Compound  Symmetry  Case  Method  Remark  Result
KPtO6I  P312, no. 149  (11-20) face, 5.2 Å thick film  DFT (PBEsol)  -  E_surf 0.82 J/m^2
ordered ScP0.5As0.5  P63/mmc, no. 194  (11-20) face, 3.8 Å thick film  DFT (PBEsol)  -  electron affinity (EA) 4.43 eV
Sc3Zr  P-6m2  -  PET-OMAD-S (machine-learned potential)  -  E_f -0.01 eV/atom
PtAuAg2  R-3m, no. 166  (11-20) face, 8.4 Å thick film  PET-OMat-S (machine-learned potential)  -  E_surf 1.10 J/m^2
Na2LiRhH6  Fm-3m, no. 225  neutral sodium vacancy, 40-atom supercell, elemental reference states  WC  -  E_f 3.81 eV
TaCo6Si6  P6/mmm, no. 191  (10-11) face, 10.9 Å thick film  DFT (PBEsol)  -  E_surf 2.42 J/m^2
PbZrO3  Pbam  Ag substituting for Pb (8-fold site), 1 in 8  r²SCAN+rVV10  -  total spin magnetic moment of the cell 1 μB; largest single-site spin moment (m_max) 0.161 μB
Cd4HgS4Se  Imm2  -  Stillinger-Weber (force field)  -  min. optical phonon freq. at Γ (imag. as negative) 54.21 1/cm
Cu5GaAl2  I4/mmm, no. 139  (100) face, 10.5 Å thick film  PET-OMAD-S (machine-learned potential)  -  E_surf 1.04 J/m^2
PdAl5  I4/mcm, no. 140  -  BEEF-vdW  -  near-Fermi-level density of states (DOS, window half-width ≈ 0.4 eV) 0.288 states/eV per atom
1T-TiS2  -  -  rVV10  -  near-Fermi-level density of states (DOS, window half-width ≈ 0.4 eV) 0.246 states/eV per atom
Ti2S3  R-3, no. 148  -  r²SCAN+rVV10  -  near-Fermi-level density of states (DOS, window half-width ≈ 0.4 eV) 0.581 states/eV per atom
LaPd3Sn  Imma, no. 74  -  hybrid DFT (HSE06)  -  theoretical electronic band gap 0.00 eV
Sc2PdAg  P4/mmm, no. 123  (110) face, 7.0 Å thick film  hybrid DFT (HSE06)  doubtful: it includes the strain energy of another functional's geometry  E_surf 1.24 J/m^2
Mg2AgInSe4  Cm, no. 8  -  DFT (r2SCAN)  -  volume per atom 27.1 Å³ per atom
Sn3Pt2S8Se2  P3m1, no. 156  neutral sulfur vacancy (site 4 of 8), calculated in a cell of 60 atoms  HSE06+D3(BJ)  -  theoretical largest gap near E_F 0.711 eV; theoretical energy separation between the highest filled and lowest empty states 0.711 eV
Ba3Pt7Sn2  C2/m  neutral Ba-on-Pt antisite (6-fold site), 36-atom cell  DFT (r2SCAN)  -  mean outward displacement of first-shell atoms from the defect site 0.144 Å; maximum atomic displacement in the host lattice 0.174 Å
Pb3Sn3SeTe5  P2/m, no. 10  -  MACE-MPA-0 (machine-learned potential)  -  bulk modulus 38 GPa
Ca2AuO2Br  R-3m, no. 166  (11-20) face, 5.7 Å thick film  HISS+SOC  -  theoretical electronic band gap 3.60 eV
Cs2AgVS4  Fddd  (010) surface, 10.5 Å film  hybrid DFT (HSE06)  -  IP 5.00 eV
Mg2GeSe4  I-42m, no. 121  (101) face, 5.2 Å thick film  DFT (r2SCAN)  -  electron affinity (EA) 3.90 eV
Ti4Rh8Ni3Pd  I4/mmm, no. 139  -  BEEF-vdW  doubtful: it includes the strain energy of another functional's geometry  E_f -0.56 eV/atom
La4In2O  I4/mmm, no. 139  (100) face, 7.3 Å thick film  r²SCAN+D3(BJ)  -  E_surf 1.04 J/m^2
Sb6Se4Te5  C2/m, no. 12  sheet, 1-layer slab  rVV10  -  E_f -0.09 eV/atom